Calculated properties

HfPdSb [Pnma] by HSE => density of states within about 0.4 eV of the Fermi energy 0.314 states/eV per atom
PtSnHfSe$_{6}$ [R3], isolated sheet, 3-layer stack by optB86b-vdW => electron affinity χ 5.06 eV
ordered CaSe$_{0.5}$Te$_{0.5}$ [P4/mmm], As$_{Se}$ defect, 10% As-doped by r²SCAN => cell length a 4.370 Å, unit-cell parameter c 6.187 Å, average nearest-neighbor distance at the 6-coordinate dopant site 3.132 Å, change in average atomic volume 0.342 %
ordered CaGa$_{0.5}$Al$_{0.5}$ [Cmcm], neutral V$_{Al}$ defect, 32-atom supercell, referenced to the pure elements by PET-OMat-S (machine-learned potential) => ΔE$_{f}$ 1.25 eV
In7GaSe8 [Cm], sheet, 2 layers by LDA (remark: doubtful) => electron affinity χ 4.76 eV
Zn$_{2}$MgCaSe$_{4}$ [Amm2] by WC => formation enthalpy -1.00 eV/atom
NiRuHfSc [F$\bar{4}$3m], Mn$_{Ru}$ defect, site fraction 1/8 by GGA-PBEsol => energy of substitution 1.21 eV
Al4Ni [C2/m] by PBEsol+DMFT => largest persistent d-electron local moment in the paramagnet 0.016 Bohr magnetons, largest instantaneous d-shell moment m$_{inst}$ 0.939 Bohr magnetons, quasiparticle mass enhancement 1.030